First-principles data

LaAlB2O6 (space group R-3), Ca_La defect, sublattice concentration 1/4 / hybrid DFT (HSE06) / calculated widest gap near the Fermi level: 6.939 eV / calculated gap between filled and empty levels: 0.000 eV / net spin moment of the cell: 1 μB / largest spin moment on one atom: 0.069 μB
Ba4CaZn (space group P4/mmm), (110) surface, 8.7 Å film / AM05 / density of states within about 0.2 eV of the Fermi level: 1.121 states/eV per atom
RhPt (space group I41/amd) / DFT-PBEsol / density of states within about 0.4 eV of the Fermi level: 1.563 states/eV per atom
Rh3Ni2CuAl6 (space group C2/m), Ag substituting for Rh (site 1 of 2), 1 in 9 / hybrid DFT (HSE06) / substitution energy: 2.9 eV
lead zirconium oxide (space group R-3c) / DFT (r2SCAN) / formation energy: -2.8 eV/atom
Ga2TeSe (space group Pnma), sheet, 2 layers / PBEsol+D3 / cleavage energy: 0.3 J/m2
Nb2IrPdSi2 (space group Pmc2_1) / DFT-PBEsol (remark: without LO-TO splitting) / highest zone-center phonon: 425 cm-1
NiAgCu2Al6 (space group Cm) / HSE03 / density of states within about 0.4 eV of the Fermi level: 0.214 states/eV per atom
Nb8Au (space group I4/mmm), (100) slab, t_film = 9.7 Å / hybrid DFT (HSE06) / density of states within about 0.2 eV of the Fermi level: 0.912 states/eV per atom
Pd2AuSi4 (space group R-3m), neutral Si-on-Au antisite, 28-atom cell, from the pure elements / DFT (r2SCAN) / formation energy: 0.8 eV
Ge3Si3N8 (space group Cc), V_N⁰ defect (site 6 of 8), cell size N_atoms = 28 / DFT (LDA) / net spin moment of the cell: 1 μB / largest spin moment on one atom: 0.158 μB
ZnBi2F8 (space group C2/m), S_F defect (next to 1 Bi and 1 Zn), sublattice concentration 1/32 / DFT (r2SCAN) (remark: doubtful) / calculated widest gap near the Fermi level: 2.550 eV